DFT results

Within r2SCAN+D4, Sb4 Te1 [R3̄m, No. 166] is found to have a density of 6.55 g cm⁻³ and a DOS at the Fermi level of 0.33 per eV per atom.